Task: estimate the r²SCAN result for the N_O defect in a-Ga-Zn-O (Ga/Zn = 5/1) (site: O, original bond lengths: O–Ga 1.90 and 1.92 Å, O–Zn 2.01 and 2.12 Å) (remark: a learned potential made the glass; not checked against measurements, and a related check on crystals missed; one site in one model).
Answer: trap level Et − Ev (+/-) 0.84 eV

Task: estimate the HSE result for an adatom of Au on free-standing monolayer InSe (remark: such values missed their lab check).
Answer: trap level Et − Ev (+/0) 1.34 eV, trap depth Ec − Et (+/0) 0.93 eV, (+1/0) charge transition level relative to the vacuum level -5.09 eV, trap level Et − Ev (0/-) 2.00 eV, trap depth Ec − Et (0/-) 0.27 eV and (0/-1) charge transition level relative to the vacuum level -4.43 eV

Task: estimate the HSE result for an Y monovacancy in cubic Y2O3 (space group Ia-3) (most favourable atomic arrangement for each defect charge) (remark: its two charges lie on unlike sites or axes; not checked against measurements).
Answer: trap level Et − Ev (0/3-) 1.81 eV, dε(0/-3)/dP, referenced to the VBM 19 meV/GPa and linear pressure coefficient of E_CBM − ε(0/-3) 10 meV/GPa

Task: estimate the r²SCAN result for N on O's site next to interstitial H in bixbyite In2O3 (space group Ia-3) (in its lowest form at each charge) (remark: the pair may not be bound; not checked against measurements).
Answer: trap level Et − Ev (3+/0) 0.29 eV, dε(+3/0)/dP, referenced to the VBM -21 meV/GPa and linear pressure coefficient of E_CBM − ε(+3/0) 54 meV/GPa